Ta5Ga2Ge (I4/mcm, No. 140) by r2SCAN -> interband ε2 at 0.5 eV 51, interband ε2 at 0.75 eV 31, interband ε2 at 1 eV 28, interband ε2 at 1.25 eV 33, interband ε2 at 1.5 eV 28, interband ε2 at 2 eV 19
Ag2As3Se6 (C2/m) by r2SCAN -> interband ε2 at 0.5 eV 13, interband ε2 at 0.75 eV 6.6, interband ε2 at 1 eV 7.6, interband ε2 at 1.25 eV 8.9, interband ε2 at 1.5 eV 8.8, interband ε2 at 2 eV 19
Ti2NbRu3 (P4/mmm, No. 123) by r2SCAN -> interband ε2 at 0.5 eV 63, interband ε2 at 0.75 eV 57, interband ε2 at 1 eV 33, interband ε2 at 1.25 eV 23, interband ε2 at 1.5 eV 24, interband ε2 at 2 eV 30
Cu3AsSeS3 (Cm) by r2SCAN -> interband ε2 at 3 eV 9.6, interband ε2 at 5 eV 5.7
TiNbSi2P2 (P4mm, No. 99) by r2SCAN -> interband ε2 at 3 eV 24, interband ε2 at 5 eV 18
Sr2Mg2Ag15 (R-3m, No. 166) by r2SCAN -> interband ε2 at 0.5 eV 96, interband ε2 at 0.75 eV 60, interband ε2 at 1 eV 26, interband ε2 at 1.25 eV 14, interband ε2 at 1.5 eV 8.1, interband ε2 at 2 eV 3.8
AgIn2Sn (P4/mmm) by r2SCAN -> interband ε2 at 0.5 eV 154, interband ε2 at 0.75 eV 79, interband ε2 at 1 eV 62, interband ε2 at 1.25 eV 50, interband ε2 at 1.5 eV 43, interband ε2 at 2 eV 15
PtIn3Ga (C2/m) by r2SCAN -> interband ε2 at 3 eV 10, interband ε2 at 5 eV 4.4